one Rh atom on free-standing pristine monolayer 1T-ZrS2
functional: r²SCAN+rVV10
remark: this method missed its lab check
adsorption energy at the most stable site, relative to the isolated atom (positive = bound): 4.52 eV
relative energy of the deepest site (zero: Rh atom in its bulk): 1.26 eV

nitrided SiO2 film on the polar 4H-SiC surfaces, Si atom (bonded to 2 O at 1.61 to 1.66 Å, 1 N at 1.75 Å and 1 Si at 2.45 Å; 1.4 Å from the defect's centre; 1.3 Å into the amorphous SiO2 from the interface at the Si face (0001) of 4H-SiC) at an O vacancy (charge 0; 0.9 Å into the amorphous SiO2 from the interface at the Si face (0001) of 4H-SiC) in a stack
functional: PBEsol ΔSCF on HSE06 geometries
remark: atoms' shifts narrowly missed their lab check; one small model of the interface; the frozen core made Si's shifts 12% too large in test molecules
defect-induced shift in the Si 2p binding energy of the same atom: -0.70 eV
initial-state Si 2p binding energy shift relative to the same atom in the defect-free structure: -0.09 eV
Si 2p chemical shift due to final-state effects, relative to the same atom in the defect-free system: -0.61 eV

Pd5CdAs (P4/mmm), r2SCAN structure
functional: LAK + Boltzmann transport with a constant mean free path
remark: the same calculation in r2SCAN missed its lab check; a component's sign depends on the scattering that is assumed
ordinary low-field Hall coefficient RH for B ∥ a at 295 K (negative for electrons): 3.47 ×10⁻¹⁰ m³/C
ordinary Hall coefficient R0 in the low-field limit (T = 295 K, H ∥ c, negative for electrons): 0.433 ×10⁻¹⁰ m³/C
direction-averaged ordinary low-field Hall coefficient RH at 295 K (negative for electrons): 2.46 ×10⁻¹⁰ m³/C

hydrogen atom adsorbed on the clean (110) facet of RuO2, coverage 0.85 per nm²
functional: r²SCAN+rVV10
remark: the slab's magnetism is unchecked; the slab's magnetism is probably much exaggerated
surface deformation energy: 0.44 eV
E_int between the deformed adsorbate and surface: -3.95 eV
E_ads,nl (nonlocal dispersion part of the adsorption energy): -0.03 eV
ΔZPE of adsorption: 0.30 eV
highest harmonic wavenumber of the adsorbate: 3691 cm-1

a-In–Ga–Zn–O with cation ratio In:Ga:Zn = 3:2:1, O atom (bonded to 2 In, 1 Ga and 1 Zn; 2.70 Å from the defect) at an O vacancy holding two H (charge +2; as one H on metal and a hydroxyl; the missing O was bonded to 2 In and 1 Zn; nearest metals In at 1.9 Å, Zn at 2.3 Å, In at 2.6 Å, Ga at 2.9 Å and Ga at 3.3 Å)
functional: HSE06 on r²SCAN geometries
remark: such values missed their lab check; a learned potential made the glass
electric quadrupole coupling constant C_Q of the O-17 nucleus: -3.78 MHz

a-In–Ga–Zn–O with cation ratio In:Ga:Zn = 1:3:2, O atom (of a hydroxyl; neighbours Ga at 1.86 Å (which has 4 O), In at 2.13 Å (5 O); H at 0.973 Å; 0.97 Å from the defect) at interstitial H (charge +1; as a hydroxyl; nearest metals Ga at 2.3 Å, Zn at 2.7 Å, In at 2.7 Å, Ga at 2.9 Å and In at 2.9 Å)
functional: LAK with a full core hole on r²SCAN geometries
remark: such values missed their lab check; a learned potential made the glass
ΔE_onset (O K-edge XAS, relative to the same atom without the defect): 2.34 eV
O K-edge NEXAFS centroid shift referenced to the same atom without the defect: 1.22 eV

AlClI2/Al3Sc(111) with mixed Al/Sc termination
functional: optB88-vdW//rev-vdW-DF2
remark: the same calculation in rev-vdW-DF2 missed its lab check on binding energies
harmonic Gibbs free energy of adsorption at 10 Pa and 200 °C: -1.02 eV
harmonic Gibbs free energy of adsorption at 10 Pa and 300 °C: -0.76 eV
harmonic Gibbs free energy of adsorption at 10 Pa and 400 °C: -0.50 eV

Ru(0001) with a top layer of composition Ru0.75Al0.25
functional: r²SCAN+rVV10
remark: the slab's magnetism may be an artefact; the added element's arrangement is assumed
E_vac − EF: 5.0 eV

CuAl2 (copper dialuminide) (I4/mcm, #140), free-standing 2.83 nm thick (110) film, 27 atomic layers, both faces Al-terminated and cut 0.77 Å above the next Cu layer, 300 K, current along [1-1-1]
functional: RPBE on rescaled r²SCAN geometries
remark: not checked against measurements
ballistic conductance per unit width G/W: 32.4 G₀/nm
conductance per unit cross-section in the ballistic limit: 0.870 ×10¹⁵ S/m²
ballistic conductance per unit area relative to bulk: 0.896
conductivity ratio σ/σ_bulk assuming equal, constant relaxation times: 0.766

reaction Ni(CH2CHCH2)(Cp)* → Ni(CH2CHCH)(Cp)* + H* on Si-terminated NiSi2(111)
functional: harmonic transition-state theory on RPBE//rev-vdW-DF2
log10(kf/s⁻¹) at 200 °C: -0.7
log10(kf/s⁻¹) at 300 °C: 1.7
log10(kf/s⁻¹) at 400 °C: 3.4
base-10 logarithm of the per-site reverse rate constant in s⁻¹ at 300 °C and unit coverages: -0.3
log10 of the reactive sticking coefficient at 300 °C: -13.1

Hf0.5Zr0.5O2:Nd (Pca2₁, 18.8% cation-site substitution, 4.69% of O sites vacant for charge balance), stress-free, one quasi-random Hf13Zr13Nd6O61 cell
functional: DFT-r2SCAN
remark: not checked against measurements; the polar phase is strongly distorted; 4f levels left out
calculated VBM–CBM gap (counting any defect levels): 4.1 eV

monoclinic HfO2(-111) hydroxylated to 2.3 bridged and 2.3 terminal OH groups/nm², F atom (in F5Mo; bonded to Mo, and to Hf of the surface; one of 3 alike) of the adsorbed product of the step O-H* + MoF6 → O-MoF5* + HF, coverage 0.76 per nm²
functional: PBEsol ΔSCF on r²SCAN+rVV10 geometries
remark: not checked against measurements; the product may have lower forms
ΔBE(F 1s) vs. F bonded to Mo in MoF6(g): -3.18 eV

the reaction Ir(acac)3(g) + Al(CH3CH(CH2)CH3)3(g) → IrAl(s) + 9/2 CH2CCHCCH(g) + 3/2 CO2(g) + 3 CO(g) + 15 H2(g), acac: acetylacetonate
functional: ωB97M(2) with measured sublimation enthalpies and rev-vdW-DF2's formation energy of the solid
remark: the same calculation in ωB97M-V missed its lab check
change in enthalpy on reaction, ΔH, at 298 K: 23.97 eV

Si(nPr)Cl3 adsorbed on β-Si3N4(0001) with 6.0 NH2 and 6.0 NH per nm², coverage 0.67 per nm², intact
functional: rev-vdW-DF2//r²SCAN+rVV10
remark: not checked against measurements
ΔE_ads (negative means binding): -0.48 eV

bare C54-TiSi2(001), reaction Mo(NtBu)2(NMe2)2 → Mo(NtBu)(NMe2)2* + NtBu* (Mo(NtBu)2(NMe2)2 = bis(tert-butylimido)bis(dimethylamido)molybdenum), 1.57 nm² cell, gas at 10 Pa
functional: transition-state theory on optB88-vdW//r²SCAN+rVV10
remark: r2SCAN+rVV10 missed its lab check on sticking probabilities; a lower path may exist; includes a rearrangement of the surface; other bonds change too; the adsorbed molecule has a nearly broken bond; the slab has a lower form; with estimated vibrations
base-10 logarithm of the unimolecular rate constant from the adsorbed state in s⁻¹ at 250 °C: 11.9

WSi2 (tungsten disilicide) (I4/mmm, #139), In_i diffusion
functional: RPBE on r²SCAN geometries
remark: not checked against measurements; a lower, disordered structure isn't counted
barrier to migration parallel to the (001) plane: 1.90 eV
upper limit on the migration energy for diffusion in all three dimensions: 3.40 eV